Computed values

- monoclinic Cd2Hg4Zn6Te5Se7 (C2): PBEsol formation energy referenced to the Pmm2 phases of CdHg2Zn3Se6 and CdHg2Zn3Te6 6.152 meV atom⁻¹